Simulation summary

At the optB88-vdW//rev-vdW-DF2 level, the reaction MoHCp(CO)3* → MoCp(CO)3* + H* on Mo(110) precovered with 9.1 NH per nm² (1.75 nm² cell) (remark: the same calculation in rev-vdW-DF2 missed its lab check on clean surfaces' barriers; an adsorbed state may be short-lived; it may split as it lands; the layer has a lower arrangement that the search missed; no saddle was found on the path) shows an Ea along the proposed path (from the adsorbed reactant) of 0.29 eV.